the gas-phase reaction WOCl4 → WCl4 + O was studied in a collision-limit estimate on ωB97M(2)//PBE0-D3(BJ) (remark: not checked against measurements), where its log₁₀ of the upper-bound high-pressure-limit rate coefficient in s⁻¹ at 200 °C equals -49.1, its log₁₀ of the upper-bound high-pressure-limit rate coefficient in s⁻¹ at 300 °C equals -37.5 and its log₁₀ of the upper-bound high-pressure-limit rate coefficient in s⁻¹ at 400 °C equals -29.4.

the gas-phase reaction MoCpEt(CO)3 → MoEt(CO)3 + Cp was studied in a collision-limit estimate on CCSD(T)//PBE0-D3(BJ) (remark: not checked against measurements), where its log₁₀ of the upper-bound high-pressure-limit rate coefficient in s⁻¹ at 200 °C equals -23.6, its log₁₀ of the upper-bound high-pressure-limit rate coefficient in s⁻¹ at 300 °C equals -15.8 and its log₁₀ of the upper-bound high-pressure-limit rate coefficient in s⁻¹ at 400 °C equals -10.4.

Within a collision-limit estimate on ωB97M-V//PBE0-D3(BJ), the gas-phase reaction NbMeCl4 → NbCl4 + Me (remark: not checked against measurements) is found to have a log₁₀ of the upper-bound high-pressure-limit rate coefficient in s⁻¹ at 200 °C of 1.1, a log₁₀ of the upper-bound high-pressure-limit rate coefficient in s⁻¹ at 300 °C of 4.0 and a log₁₀ of the upper-bound high-pressure-limit rate coefficient in s⁻¹ at 400 °C of 6.1.

the gas-phase reaction RhCp(cod) → RhCp + cod (cod: 1,5-cyclooctadiene) was studied in a collision-limit estimate on ωB97M(2)//PBE0-D3(BJ) (remark: not checked against measurements), where its log₁₀ of the upper-bound high-pressure-limit rate coefficient in s⁻¹ at 200 °C equals -23.6, its log₁₀ of the upper-bound high-pressure-limit rate coefficient in s⁻¹ at 300 °C equals -16.0 and its log₁₀ of the upper-bound high-pressure-limit rate coefficient in s⁻¹ at 400 °C equals -10.6.

the gas-phase reaction TiCp2Me2 → TiCp2Me + Me was studied in a collision-limit estimate on ωB97M-V//PBE0-D3(BJ) (remark: not checked against measurements), where its log₁₀ of the upper-bound high-pressure-limit rate coefficient in s⁻¹ at 200 °C equals 1.1, its log₁₀ of the upper-bound high-pressure-limit rate coefficient in s⁻¹ at 300 °C equals 4.2 and its log₁₀ of the upper-bound high-pressure-limit rate coefficient in s⁻¹ at 400 °C equals 6.3.

the gas-phase reaction [Ta(OEt)5]2 → 2 Ta(OEt)5 was studied in a collision-limit estimate on r2SCAN-D4//PBE0-D3(BJ) (remark: not checked against measurements), where its log₁₀ of the upper-bound high-pressure-limit rate coefficient in s⁻¹ at 200 °C equals 5.5, its log₁₀ of the upper-bound high-pressure-limit rate coefficient in s⁻¹ at 300 °C equals 8.3 and its log₁₀ of the upper-bound high-pressure-limit rate coefficient in s⁻¹ at 400 °C equals 10.2.

Within a collision-limit estimate on PBE0-D3(BJ), the gas-phase reaction WFCl5 → WCl5 + F (remark: not checked against measurements; spin-orbit coupling is treated only roughly) is found to have a log₁₀ of the upper-bound high-pressure-limit rate coefficient in s⁻¹ at 200 °C of -22.1, a log₁₀ of the upper-bound high-pressure-limit rate coefficient in s⁻¹ at 300 °C of -15.2 and a log₁₀ of the upper-bound high-pressure-limit rate coefficient in s⁻¹ at 400 °C of -10.4.

Within a collision-limit estimate on CCSD(T)//PBE0-D3(BJ), the gas-phase reaction AlH3(OMe2) → AlH3 + Me2O (remark: not checked against measurements) is found to have a log₁₀ of the upper-bound high-pressure-limit rate coefficient in s⁻¹ at 200 °C of 6.0, a log₁₀ of the upper-bound high-pressure-limit rate coefficient in s⁻¹ at 300 °C of 7.8 and a log₁₀ of the upper-bound high-pressure-limit rate coefficient in s⁻¹ at 400 °C of 9.1.

Within a collision-limit estimate on r2SCAN-D4//PBE0-D3(BJ), the gas-phase reaction YCp2(NMe2) → YCp2 + NMe2 (remark: not checked against measurements) is found to have a log₁₀ of the upper-bound high-pressure-limit rate coefficient in s⁻¹ at 200 °C of -16.3, a log₁₀ of the upper-bound high-pressure-limit rate coefficient in s⁻¹ at 300 °C of -10.0 and a log₁₀ of the upper-bound high-pressure-limit rate coefficient in s⁻¹ at 400 °C of -5.5.

the gas-phase reaction Cr(CO)5(PEt3) → Cr(CO)4(PEt3) + CO was studied in a collision-limit estimate on ωB97M-V//PBE0-D3(BJ) (remark: not checked against measurements), where its log₁₀ of the upper-bound high-pressure-limit rate coefficient in s⁻¹ at 200 °C equals 0.3, its log₁₀ of the upper-bound high-pressure-limit rate coefficient in s⁻¹ at 300 °C equals 3.5 and its log₁₀ of the upper-bound high-pressure-limit rate coefficient in s⁻¹ at 400 °C equals 5.7.

Within a collision-limit estimate on r2SCAN-D4//PBE0-D3(BJ), the gas-phase reaction Bi(OiPr)3 → Bi(OiPr)2 + OiPr (remark: not checked against measurements) is found to have a log₁₀ of the upper-bound high-pressure-limit rate coefficient in s⁻¹ at 200 °C of -8.5, a log₁₀ of the upper-bound high-pressure-limit rate coefficient in s⁻¹ at 300 °C of -3.4 and a log₁₀ of the upper-bound high-pressure-limit rate coefficient in s⁻¹ at 400 °C of 0.2.

Within a collision-limit estimate on ωB97M-V//PBE0-D3(BJ), the gas-phase reaction LuCl3 → LuCl2 + Cl (remark: not checked against measurements) is found to have a log₁₀ of the upper-bound high-pressure-limit rate coefficient in s⁻¹ at 200 °C of -39.2, a log₁₀ of the upper-bound high-pressure-limit rate coefficient in s⁻¹ at 300 °C of -29.4 and a log₁₀ of the upper-bound high-pressure-limit rate coefficient in s⁻¹ at 400 °C of -22.5.

Within a collision-limit estimate on PBE0-D3(BJ), the gas-phase reaction ZrMe(OMe)3 → ZrMe(OMe)2 + OMe (remark: not checked against measurements) is found to have a log₁₀ of the upper-bound high-pressure-limit rate coefficient in s⁻¹ at 200 °C of -32.5, a log₁₀ of the upper-bound high-pressure-limit rate coefficient in s⁻¹ at 300 °C of -23.4 and a log₁₀ of the upper-bound high-pressure-limit rate coefficient in s⁻¹ at 400 °C of -17.0.

the gas-phase reaction Pd(MeCp)2 → Pd(MeCp) + MeCp was studied in a collision-limit estimate on ωB97M-V//PBE0-D3(BJ) (remark: not checked against measurements; unsure, as CCSD(T) disagrees; a ground state's spin is unsure), where its log₁₀ of the upper-bound high-pressure-limit rate coefficient in s⁻¹ at 200 °C equals -4.3, its log₁₀ of the upper-bound high-pressure-limit rate coefficient in s⁻¹ at 300 °C equals 0.0 and its log₁₀ of the upper-bound high-pressure-limit rate coefficient in s⁻¹ at 400 °C equals 3.0.

the gas-phase reaction [Hf(NHMe)4]2 → 2 Hf(NHMe)4 was studied in a collision-limit estimate on ωB97M(2)//PBE0-D3(BJ) (remark: not checked against measurements), where its log₁₀ of the upper-bound high-pressure-limit rate coefficient in s⁻¹ at 200 °C equals 2.1, its log₁₀ of the upper-bound high-pressure-limit rate coefficient in s⁻¹ at 300 °C equals 5.6 and its log₁₀ of the upper-bound high-pressure-limit rate coefficient in s⁻¹ at 400 °C equals 8.0.

Within a collision-limit estimate on ωB97M(2)//PBE0-D3(BJ), the gas-phase reaction InCl3(PMe3) → InCl3 + PMe3 (remark: not checked against measurements) is found to have a log₁₀ of the upper-bound high-pressure-limit rate coefficient in s⁻¹ at 200 °C of 2.0, a log₁₀ of the upper-bound high-pressure-limit rate coefficient in s⁻¹ at 300 °C of 4.8 and a log₁₀ of the upper-bound high-pressure-limit rate coefficient in s⁻¹ at 400 °C of 6.7.